DFT results

According to DFT (PBEsol), a neutral Se(Pt) center in a sheet of SnPtTeSSe₂ (36-atom host supercell) has a height between the outermost atoms of 3.272 Å, a mean outward shift of the defect site's first shell of neighbours of 0.150 Å and a largest shift of a host atom of 0.204 Å.

According to DFT (PBE), zinc tin trioxide (ZnSnO₃) (C2/m) (remark: doubtful: it includes the strain energy of another functional's geometry) has an energy of formation of -1.45 eV per atom.

According to PBE+D3, CuAu-type NaBi (110) (12.0 Å thick layer) has a work function of 3.49 eV.

According to DFT-LDA, GeSnSiN4 (I212121) has a mean electron mass of 0.29 electron masses.

According to DFT (PBEsol), the (100) surface of Sr2ZrTiO6 (I4/m) (8.4 Å film) has an electron affinity of 3.10 eV.

According to DFT-LDA, Ta₅NbC₃N₃ (010) (Amm2) (13.6 Å thick layer) has a density of states within about 0.2 eV of the Fermi level of 0.351 states/eV per atom.

At the MACE-MPA-0 (machine-learned potential) level, a Hg(Cd) center (site 2 of 2) in CdAlGaS₄ (P2) (site fraction 1/4) shows a substitution energy of 1.10 eV.

According to DFT-LDA, a Ga(Al) center in Zr₂AlN (P6₃/mmc) (site fraction 1/8) has a density of states within about 0.4 eV of the Fermi level of 0.370 states/eV per atom.

According to DFT (r2SCAN), Mg₂SSe (110) (P4/mmm) (10.6 Å thick layer) has a mean distance to the nearest neighbour of 2.591 Å, a distance between the film's outermost nuclei of 8.442 Å and a shortest distance between two atoms of 2.489 Å.

At the DFT (PBE) level, a neutral V(Al) center in InAlO₃ (C2/m) (30-atom supercell, referenced to the pure elements) shows a defect formation energy of 12.02 eV.

At the DFT (PBEsol) level, BaAl₄ (100) (I4/mmm) (6.8 Å thick layer) shows a work function of 3.68 eV.

At the SCAN level, Sc4Au4Sn3Ge (P-43m) shows an energy of formation of -1.03 eV per atom.

According to r2SCAN+rVV10, a sheet of 3R-MoSSe (R3m) (3 layers) (remark: doubtful) has an ionization potential of 5.95 eV.

According to DFT (PBE), a neutral Te(Cr) center (6-fold site) in a sheet of VCr₂SeSTe₄ (27-atom host supercell) (remark: not the ground state; doubtful) has a density of states within about 0.4 eV of the Fermi level of 0.499 states/eV per atom, a spin polarisation near the Fermi level of -2.22 %, a net spin moment of the cell of 6.12 μB and a largest spin moment on one atom of 2.506 μB.

At the AM05 level, a neutral Zn vacancy (site 1 of 2) in MgZn4O5 (R-3m) (40-atom cell, from the pure elements) (remark: doubtful: it includes the strain energy of another functional's geometry) shows a defect formation energy of 5.21 eV.

At the SCAN level, Nb2W2S6TeSe (Pm) (remark: doubtful: it includes the strain energy of another functional's geometry) shows an energy of mixing from NbWS3Te and NbWS3Se in the Pmm2 structure of -0.737 meV/atom.